First-principles data

Within PET-MAD-S 1.6 (machine-learned potential), Ag5Sn2 [P-1] is found to have a volume of 19.4 Å³ per atom.